Ca2TiSnPN3 (space group Pm) (+1.2% biaxial strain in the (001) plane) was studied in SOGGA (remark: doubtful: the gap is so narrow that the bands may be crossed or inverted), where its computed lowest direct bandgap equals 0.132 eV. Within HSEsol, In3GaTa4O16 (space group C2) is found to have a computed lowest direct bandgap of 5.347 eV. Within GW (G0W0@r2SCAN), trirutile-type Li2TiF6 (+2.4% biaxial strain in the (100) plane) (remark: doubtful: the cell may not be fully relaxed) is found to have a computed lowest direct bandgap of 8.803 eV. Within AM05, B2CS (space group I-42d) is found to have a computed lowest direct bandgap of 1.197 eV. Zn3AsCl3 (space group Pm) was studied in DFT-PBEsol, where its computed lowest direct bandgap equals 1.035 eV. Within HISS, Y3CuSe6 (space group P-1) (remark: doubtful) is found to have a computed lowest direct bandgap of 0.698 eV. Ag2CdGeS3Se (space group Cm) was studied in HSEsol, where its computed lowest direct bandgap equals 1.361 eV and its direction-averaged hole mass mh (harmonic mean) equals 0.389 m₀. Pb3P2O8 (space group C2/m) was studied in HSEsol, where its computed lowest direct bandgap equals 4.717 eV. Within HSE06+D3, C10H10Ru (space group Pnma) (+3% shear strain between [100] and [001]) is found to have a computed lowest direct bandgap of 5.174 eV, a strain energy per atom of 0.210 meV/atom and a shear stress σs of 0.185 GPa. Within revM11, Bi6S4Se2Te3 (space group Cm) is found to have a computed lowest direct bandgap of 4.892 eV. Within M08-SO, LaSc3As4Se4 (space group Pm) (on the lattice of LaSc3As4Te4) is found to have a computed lowest direct bandgap of 2.615 eV. Within MS2, MgPb3Se2Te2 (space group R3m) (-2% biaxial strain in the (10-10) plane) is found to have a computed lowest direct bandgap of 0.663 eV.